Calculations on Anh-B (Mg$_{14}$Si$_{5}$O$_{24}$) with GGA-PBEsol yield a lowest optical phonon at the zone centre (negative if imaginary) of 110.7 cm⁻¹. With CHGNet 0.3.0 (machine-learned potential), we obtain for VCr$_{2}$GaO$_{6}$ (space group R3, #146) (remark: not the ground state) a lowest optical phonon at the zone centre (negative if imaginary) of 147.0 cm⁻¹. With HSE06, we obtain for CsNa$_{2}$Cl$_{3}$ (space group P$\bar{3}$m1, #164) a lowest optical phonon at the zone centre (negative if imaginary) of 56.47 cm⁻¹. With SevenNet-0 (machine-learned potential), we obtain for CdHg$_{2}$S$_{3}$ (space group Cc, #9) a lowest optical phonon at the zone centre (negative if imaginary) of 14.41 cm⁻¹. With SevenNet-0 (machine-learned potential), we obtain for CoPd7 (space group Fm-3m) a lowest optical phonon at the zone centre (negative if imaginary) of 46.85 cm⁻¹. Calculations on triclinic BeAg2GeTe3S (space group No. 1) with MACE-MPA-0 (machine-learned potential) yield a lowest optical phonon at the zone centre (negative if imaginary) of 34.08 cm⁻¹. With PET-OMat-S (machine-learned potential), we obtain for VRuCoIn (space group P4mm, #99) a lowest optical phonon at the zone centre (negative if imaginary) of 114.8 cm⁻¹. With MACE-MPA-0 (machine-learned potential), we obtain for Cs$_{6}$O$_{2}$ClBr (space group Cmmm, #65) a lowest optical phonon at the zone centre (negative if imaginary) of -45.82 cm⁻¹. Calculations on C4F6 (space group R-3m) (+2% biaxial strain in the (0001) plane) with rVV10 yield a lowest optical phonon at the zone centre (negative if imaginary) of -41.54 cm⁻¹. With PET-MAD-S 1.6 (machine-learned potential), we obtain for Rb$_{2}$Sc$_{2}$Sb$_{2}$S (space group I4/mmm, #139) a lowest optical phonon at the zone centre (negative if imaginary) of 56.51 cm⁻¹. With MACE-MPA-0 (machine-learned potential), we obtain for Fe5Co2Pt (space group I-4m2) a lowest optical phonon at the zone centre (negative if imaginary) of 111.1 cm⁻¹. With MACE-MPA-0 (machine-learned potential), we obtain for Sc$_{4}$HfNi$_{5}$ (space group P4/mmm, #123) a lowest optical phonon at the zone centre (negative if imaginary) of 44.94 cm⁻¹. Calculations on ZrSnPtSe$_{6}$ (space group P3m1, #156) with rVV10 yield a lowest optical phonon at the zone centre (negative if imaginary) of 22.04 cm⁻¹. With SevenNet-0 (machine-learned potential), we obtain for VNbFe$_{4}$ (space group F$\bar{4}$3m, #216) a lowest optical phonon at the zone centre (negative if imaginary) of 115.0 cm⁻¹. Calculations on tetragonal UFe4C4 (space group I4/m) with SevenNet-l3i5 (machine-learned potential) yield a lowest optical phonon at the zone centre (negative if imaginary) of 97.12 cm⁻¹. Calculations on Zr$_{2}$CoAs$_{2}$ (space group P6$_{3}$/mmc, #194) with HSE06 yield a lowest optical phonon at the zone centre (negative if imaginary) of 91.94 cm⁻¹. With PET-OMat-S (machine-learned potential), we obtain for V$_{3}$GaC (space group Pm$\bar{3}$m, #221) a lowest optical phonon at the zone centre (negative if imaginary) of 177.8 cm⁻¹. Calculations on RhCo$_{3}$Ag$_{3}$Cu (space group P$\bar{4}$m2, #115) with PET-OMat-S (machine-learned potential) yield a lowest optical phonon at the zone centre (negative if imaginary) of 80.75 cm⁻¹. With GGA-PBEsol, we obtain for RePt$_{3}$O$_{6}$ (space group Cmmm, #65) a lowest optical phonon at the zone centre (negative if imaginary) of 111.9 cm⁻¹. With SevenNet-l3i5 (machine-learned potential), we obtain for SmSeF (space group P4/nmm, #129) a lowest optical phonon at the zone centre (negative if imaginary) of 75.55 cm⁻¹. With PET-OMat-S (machine-learned potential), we obtain for Cs$_{2}$HAuBr$_{6}$ (space group I4/mmm, #139) a lowest optical phonon at the zone centre (negative if imaginary) of 15.95 cm⁻¹. Calculations on Co$_{3}$Cu$_{3}$Sn$_{2}$ (space group Pmmm, #47) with GGA-PBEsol yield a lowest optical phonon at the zone centre (negative if imaginary) of 77.19 cm⁻¹. Calculations on Rh5Mn (space group P-3m1) with GGA-PBEsol yield a lowest optical phonon at the zone centre (negative if imaginary) of 77.18 cm⁻¹. Calculations on a 2D form of TaSSe (uniaxial Δa/a$_{0}$ = +2%, with a the shortest lattice vector) with r²SCAN yield a lowest optical phonon at the zone centre (negative if imaginary) of 158.7 cm⁻¹. With PET-OMat-S (machine-learned potential), we obtain for Cr$_{3}$Co$_{13}$ (space group Amm2, #38) a lowest optical phonon at the zone centre (negative if imaginary) of 108.9 cm⁻¹. Calculations on Zr$_{2}$PtSiGe (space group I4/m, #87) with PET-OMat-S (machine-learned potential) yield a lowest optical phonon at the zone centre (negative if imaginary) of 48.23 cm⁻¹. Calculations on Ca$_{2}$ZnO$_{3}$ (space group P$\bar{3}$m1, #164) with SevenNet-0+D3(BJ) (machine-learned potential) yield a lowest optical phonon at the zone centre (negative if imaginary) of 107.2 cm⁻¹. With PET-OMat-S (machine-learned potential), we obtain for CaCoCu4O6 (space group Pmm2) a lowest optical phonon at the zone centre (negative if imaginary) of 67.96 cm⁻¹. With SevenNet-0 (machine-learned potential), we obtain for Pd$_{7}$Cu (space group Fm$\bar{3}$m, #225) a lowest optical phonon at the zone centre (negative if imaginary) of 58.05 cm⁻¹. With SevenNet-0 (machine-learned potential), we obtain for TaNbW2 (space group Pmmm) a lowest optical phonon at the zone centre (negative if imaginary) of 71.45 cm⁻¹. With MACE-MPA-0 (machine-learned potential), we obtain for NaHgN3O6 (space group R3) a lowest optical phonon at the zone centre (negative if imaginary) of 44.97 cm⁻¹. Calculations on Co$_{2}$Pt$_{3}$Ni$_{3}$ (space group Cm, #8) with PET-OMat-S (machine-learned potential) yield a lowest optical phonon at the zone centre (negative if imaginary) of 60.99 cm⁻¹.